compound  symmetry  theory  Fermi-level DOS including spin-orbit effects [per eV per atom]
SnBiSb  P3m1  r²SCAN+rVV10  0.53
orthorhombic InTa₂Te₄  Imm2, No. 44  r²SCAN+rVV10  0.51